{"formula": "tetragonal InNi6Nb", "sg": "P4/mmm, No. 123", "xc": "r2SCAN", "reflectivity at 450 nm [%]": 60, "reflectivity at 550 nm [%]": 60, "reflectivity at 633 nm [%]": 68, "reflectivity at 650 nm [%]": 70}
{"formula": "orthorhombic In3Cu4Ca2", "sg": "Cmce, No. 64", "xc": "r2SCAN", "reflectivity at 450 nm [%]": 55, "reflectivity at 550 nm [%]": 67, "reflectivity at 633 nm [%]": 71, "reflectivity at 650 nm [%]": 71}
{"formula": "tetragonal Au2Pd5Mg", "sg": "I4/mmm, No. 139", "xc": "r2SCAN", "reflectivity at 450 nm [%]": 52, "reflectivity at 550 nm [%]": 59, "reflectivity at 633 nm [%]": 65, "reflectivity at 650 nm [%]": 66}
{"formula": "monoclinic Pd8BAs2", "sg": "C2/m, No. 12", "xc": "r2SCAN", "reflectivity at 450 nm [%]": 47, "reflectivity at 550 nm [%]": 51, "reflectivity at 633 nm [%]": 55, "reflectivity at 650 nm [%]": 56}